crystal & system & functional & remark & infrared intensity I$_{⊥}$ (per cell, field perpendicular to the surface plane) [km/mol] \\
\hline
(111)-oriented silicon with hydrogen surface termination outside the reaction site & band of the bend of GeH bonded to three Si (2 modes per cell) at the reacting site before the step Cl* + H* → HCl(g) (at two neighbouring top atoms (Ge-Cl and Ge-H)), 1.2 nm² cell & r2SCAN+rVV10 & not checked against measurements & 0.0 \\
a-SiO$_{2}$ with 4.1 surface OH sites per nm² & band of the bend of OH bonded to Si (mixed with the motion of the slab's own bonds; the lower in wavenumber of 2 such; one mode per cell) at the reacting site before the step O-H* + SiHCl3 → O-SiHCl2* + HCl, 1.5 nm² cell & r2SCAN+rVV10 & not checked against measurements; one small patch, and a learned potential made the glass; less sure, as it couples to atoms that were held & 20 \\
clean W(110) & band of the scissor of CH2 bonded to C and Ru (mixed with the C-C stretch of CH2 bonded to C and Ru; 2 modes per cell) at the reacting site after the step Ru(dmbd)(CO)3 → Ru(dmbd)(CO)2* + CO* (dmbd = 2,3-dimethylbutadiene), 1.1 nm² cell & PBEsol & not checked against measurements; the product may have lower forms & 0.0 \\
bare Ru(0001) & band of the wag of CH2 bonded to C and two Ru (the lower in wavenumber of 2 such; one mode per cell) at the reacting site after the step Et* → CH2=CH2* + H* (earlier: Et is adsorbed alone), 1.0 nm² cell & rev-vdW-DF2 & not checked against measurements; the product may have lower forms & 0.9 \\
β-Si$_{3}$N$_{4}$(0001) with surface densities of 6.0 nm⁻² for NH$_{2}$ and 6.0 nm⁻² for NH & band of the rock of CH3 bonded to Si (the lower in wavenumber of 2 such; one mode per cell) at the reacting site after the step N-H* + SiMe2(NMe2)2 → N-SiMe2(NMe2)* + HNMe2, 1.5 nm² cell & rev-vdW-DF2 & not checked against measurements; the product may have lower forms & 0.0 \\
hydroxylated alpha-Al$_{2}$O$_{3}$ (0001) carrying 15.3 × 10¹⁴ bridging OH/cm² & band of the Mo-O stretch of OH bonded to Mo (one mode per cell) at the reacting site after the step O-MoCl4* + H2O → O-MoCl3(OH)* + HCl (earlier: MoCl5 binds at O-H and loses Cl as HCl), 1.4 nm² cell & rev-vdW-DF2 & not checked against measurements; the product may have lower forms; less sure, as it couples to atoms that were held & 0.4 \\
hydroxylated m-HfO$_{2}$($\bar{1}$11) with 2.3 terminal and 2.3 bridging OH groups per nm² & band of the antisymmetric Hf-O stretch of O bonded to two Hf (one mode per cell) at the reacting site before the step (O)2HfCl2* + H2O → (O)2HfCl(OH)* + HCl (earlier: HfCl4 binds at O-H and loses Cl as HCl, then the grafted group loses Cl as HCl to another O-H), 1.3 nm² cell & PBEsol & not checked against measurements & 110 \\
a-InGaZnO$_{4}$ with 6.9 surface OH sites per nm² & band of the Si-H stretch of SiH3 bonded to O (the 3rd highest in wavenumber of 3 such; one mode per cell) at the reacting site before the step O-H* + O-SiH3* → (O)2SiH2* + H2 (earlier: SiH3(NiPr2) binds at O-H and loses NiPr2 as HNiPr2), 1.2 nm² cell & PBEsol & not checked against measurements; one small patch, and a learned potential made the glass & 0.3 \\